crystal	space group	functional	remark	result
Ni3NbO6	P-1	r2SCAN+U	-	E_form -1.79 eV per atom
LaHf4Mo2	P4/nmm	r2SCAN	the magnetic order is undecided	net spin moment 0.02 Bohr magnetons per atom